Simulation summary

* Cu2HgSnS2Se2 in C2, Br substituting for S, 1 in 8: PBEsol+D3(BJ) (remark: doubtful: it includes the strain energy of another functional's geometry) substitution energy 0.52 eV
* trigonal Ta2ScK3O9 in No. 164, zirconium on the tantalum site, substitution level 1/6: hybrid DFT (HSE06) (remark: doubtful: it includes the strain energy of another functional's geometry) substitution energy 2.31 eV
* orthorhombic W2MgO6 in No. 31, calcium on the magnesium site, substitution level 1/4: DFT (r2SCAN) substitution energy -1.68 eV
* geikielite (magnesium metatitanate) in No. 148, manganese on the magnesium site, substitution level 1/8: DFT-PBEsol substitution energy 2.97 eV
* LiCaGaN2 in P21/c, As substituting for N (site 2 of 2), 1 in 16: WC (remark: doubtful: it includes the strain energy of another functional's geometry) substitution energy 2.58 eV
* cubic SnMn3C in No. 221, boron on the carbon site, substitution level 1/7: SevenNet-l3i5 (machine-learned potential) substitution energy 0.37 eV
* Cs2PbTe2 in C2/c, I substituting for Te, 1 in 12: DFT (r2SCAN) substitution energy -0.33 eV
* tetragonal Zn2Hg2SeTe3 in No. 115, arsenic on the tellurium site (next to 2 Hg and 2 Zn), substitution level 1/12: PET-OMat-S (machine-learned potential) substitution energy 0.73 eV
* cadmium(II) telluride (CdTe), strontium on the cadmium site, substitution level 1/16: PET-OMat-S+D3(BJ) (machine-learned potential) substitution energy -1.78 eV
* cubic PdRuYLa in No. 216, silver on the ruthenium site, substitution level 1/8: DFT (r2SCAN) (remark: doubtful) substitution energy -0.26 eV
* hexagonal In5CuNi6 in No. 187, gallium on the indium site (site 2 of 4), substitution level 1/15: MACE-MPA-0 (machine-learned potential) substitution energy -0.39 eV
* La4Ga3Sn in Pmm2, Ge substituting for Ga (site 1 of 3), 1 in 12: PET-OMAD-S (machine-learned potential) substitution energy -0.68 eV
* hexagonal Ga6Ti in No. 194, magnesium on the titanium site, substitution level 1/6: MACE-MPA-0 (machine-learned potential) substitution energy 2.48 eV
* tetragonal Cu4SrAs2 in No. 136, zinc on the copper site, substitution level 1/16: PET-OMat-S (machine-learned potential) substitution energy -0.09 eV
* cubic PdSrP in No. 198, indium on the palladium site, substitution level 1/8: PET-OMat-S (machine-learned potential) substitution energy 1.46 eV
* B2 AlPd, bismuth on the aluminum site, substitution level 1/16: DFT-PBEsol substitution energy 2.57 eV